Simulation summary

| compound | symmetry | system | theory | remark | result |
|---|---|---|---|---|---|
| SrZn4Ge3 | P4/mmm | (001) surface, ending in half a plane of Sr over Ge | DFT (r2SCAN) | - | electron work function 2.91 eV |
| Ti6CN2 | P42/mnm | neutral N vacancy, N-rich | DFT (r2SCAN) | - | E_form 4.89 eV |
| MgHf2Zn3 | P4/mmm | (101) surface, ending in HfZn over MgZn | DFT (r2SCAN) | - | directionally averaged tensile surface stress 1.4 N/m |
| Ca₃Zr₂O₇(311) slab | Cmcm, orthorhombic | terminated by half a plane of O over 2 Ca, half a plane of O and O | DFT (r2SCAN) | - | outward relaxation of surface O atoms relative to the slab center -0.12 Å |
| ordered SrZr₀.₇₅Ti₀.₂₅O₃ | P1̄, triclinic | terbium replacing strontium, Wyckoff position 2i (0.5, 0.98, 0.74), at the chemical potential limit that most favours the defect | r2SCAN with HSE06 band edges | further charges may be stable | defect formation energy with EF halfway between the VBM and CBM -1.55 eV |
| Sc₂Hf₃N₄ | P3̄m1, trigonal | Hf_Sc + Sc_Hf antisite pair, charge: 0 | DFT (r2SCAN) | - | energy required to interchange two atoms on nearby lattice sites -0.25 eV |
| ordered Hf₀.₅Zr₀.₅O₂ | Pc, monoclinic | complex formed by lanthanum replacing hafnium and lanthanum replacing hafnium, ordered alloy | DFT (r2SCAN) | the host may rearrange around La_Hf–La_Hf(+2); the host may rearrange around La_Hf–La_Hf(0); La_Hf–La_Hf can rearrange into a lower defect | transition level (+2/0) above Ev -0.04 eV |
| tetragonal rutile tin(IV) oxide | - | complex formed by indium replacing tin and gallium replacing tin | hybrid DFT (HSE06) | - | pair binding energy (positive means attraction) for (Ga_Sn-In_Sn)⁻¹ formed from Ga_Sn⁰ + In_Sn⁻¹ 0.33 eV; pair binding energy (positive means attraction) for (Ga_Sn-In_Sn)⁻² formed from Ga_Sn⁻¹ + In_Sn⁻¹ -0.35 eV |